DFT results

Task: estimate the sX-LDA result for monoclinic GeSi5 (P2/c, No. 13).
Answer: computed Eg (direct) 0.784 eV

Task: estimate the LAK result for GeSi4 (I41/amd).
Answer: computed Eg (direct) 1.032 eV

Q: What does SG4 give for a 2D sheet of trigonal AlSCl (P3m1, No. 156) (2 layers thick)?
A: The computed Eg (direct) is 2.353 eV.

Task: estimate the HSE03 result for the (11-20) face of trigonal RbLi2AcBi2 (P-3m1, No. 164) (4.9 Å thick).
Answer: computed Eg (direct) 1.023 eV

Q: What does rev-vdW-DF2 give for orthorhombic BaAu2P4 (Fddd, No. 70)?
A: The computed Eg (direct) is 0.615 eV.

Task: estimate the HSE06 result for the (0 1 0) face of orthorhombic SrAu2SnSe4 (I222, No. 23) (7.9 Å thick).
Answer: computed Eg (direct) 2.074 eV

Task: estimate the r2SCAN+D3(BJ)+SOC result for the (1 0 0) face of alpha-Na2UO4 (14.2 Å thick).
Answer: computed Eg (direct) 1.562 eV

Task: estimate the HSE06+D3(BJ) result for ThOHCl (R-3m).
Answer: computed Eg (direct) 5.499 eV and mh* (harmonic average over directions) 0.919 m_0

Q: What does LDA give for the (11-20) face of rhombohedral InAl2BAs4 (R3m, No. 160) (9.8 Å thick)?
A: The computed Eg (direct) is 0.772 eV.

Experiment gives In0.2Ga0.8As (alloy, F-43m) a band gap of 1.13 eV (film, 300 K, direct; epitaxial single crystal on (100) GaAs, n = 1e17-1e18 cm-3, electroreflectance).
Task: estimate the HSE06 result for the (0 1 0) face of monoclinic ordered In0.2Ga0.8As (Cm, No. 8) (6.1 Å thick).
Answer: computed Eg (direct) 1.308 eV

Q: What does HSE12 give for the (0 0 1) face of monoclinic ordered Ga0.5Al0.5Cl2 (P2_1/c, No. 14) (4.7 Å thick)?
A: The computed Eg (direct) is 5.718 eV.

Task: estimate the HSE06 result for cubic YGaF6 (Fm-3m, No. 225).
Answer: computed Eg (direct) 8.996 eV